Computed values

crystal & case & functional & remark & result \\
\hline
SiH3SiH2 adsorbed on Si-terminated tetragonal MoSi2(112) precovered with 4.0 N(CH3)2 per nm² & surface cell area 1.24 nm² & RPBE//rev-vdW-DF2 & the same calculation in rev-vdW-DF2 missed its lab check on clean surfaces & formation energy relative to SiH$_4$(g) and H$_2$(g) 0.80 eV; weakening of adsorption relative to the clean surface (positive if weaker) 1.17 eV \\
interstitial H near the interface of Al2O3 on As-terminated In0.5Ga0.5As(001) & 5.0 Å into the amorphous Al2O3 from interface 1, the upper As-terminated (001) face of In0.5Ga0.5As against Al2O3, bonded to 1 O at charge +1, bonded to 2 Al at charge -1, Fermi level at the VBM of In0.5Ga0.5As, against H2 molecules & HSE06 & one site in one model; not checked against measurements & formation energy, charge state +1 0.59 eV \\
Mo((CH3)3CN)2(NH2) adsorbed on Mo/N-terminated β-Mo2N(001) & - & r²SCAN+rVV10//rev-vdW-DF2 & the same calculation in rev-vdW-DF2 missed its lab check; the program warned about an electronic state & reaction energy to form it from solid molybdenum and gaseous CH$_4$, NH$_3$ and H$_2$ 2.83 eV \\
nitrogen-on-oxygen substitutional defect in InGaZnO$_4$ (amorphous, low density, 5.53 g/cm³) & where the host O had bonds of 1.85 Å to Ga and 1.87 and 1.97 Å to Zn, Fermi level at the bottom of the conduction band, with respect to 1/2 N$_2$ and 1/2 O$_2$ & r²SCAN & a learned potential made the glass; not checked against measurements, and a related check on crystals missed; one site in one model & formation energy of the defect in the +1 charge state 5.10 eV \\